Calculated properties

Task: estimate the r2SCAN result for Ca4AlSi3 [Imm2].
Answer: B_0 52 GPa

Q: What does r2SCAN give for Hf3WC4 [Cmmm]?
A: The enthalpy of formation is -0.80 eV/atom.

Task: estimate the r2SCAN result for NbZn2Al [P3m1].
Answer: net magnetic moment μ 0.00 Bohr magnetons per atom

Q: What does r2SCAN+U give for ZnFe7Si4O16 [Cm]?
A: The maximum magnetic moment on an individual atom is 3.49 Bohr magnetons, the μ_0M_s is 0.15 T and the ferromagnetic stabilization energy relative to the lowest competing magnetic order is -14 meV per magnetic atom.

Task: estimate the HSE06 result for Li4MgGe2Se7 [Cc].
Answer: computed smallest direct band-gap energy E_g,dir 2.90 eV and computed E_g (with SOC) 2.80 eV

Q: What does r2SCAN give for the (110) surface of Be4Se3S [P-43m]?
A: The specific surface energy is 0.58 J/m^2.

Task: estimate the r2SCAN+rVV10 result for TaOBr3 [C2/m].
Answer: enthalpy of formation -1.65 eV/atom

Q: What does r2SCAN+rVV10 give for RbGaTe2 [C2/c]?
A: The cell volume per atom is 36.8 Å^3/atom.

Q: What does r2SCAN0 give for Mg7Cd(TeO4)(SO4)7 [P1]?
A: The computed band gap is 6.60 eV.

Task: estimate the r2SCAN+rVV10 result for Ag2ZnBe3Al2Te8 [P-4].
Answer: cell volume per atom 26.9 Å^3/atom

Q: What does DD-r2SCANH with spin-orbit coupling give for RbAg2AsS4 [I-42m]?
A: The E_g^dir − E_g (DD-r2SCANH) is 0.42 eV.

Task: estimate the r2SCAN, against HSE06's band edges result for interstitial hydrogen (H_i) in MgZnO2 [P4/mmm].
Answer: ΔE_form(H_i, q = +1, E_F = E_VBM) for a H2 gas reservoir -0.14 eV